crystal & symmetry & theory & volume [Å³/atom] \\
\hline
Cd$_{3}$Hg$_{2}$Se$_{5}$ & Imm2 & r²SCAN & 29.2 \\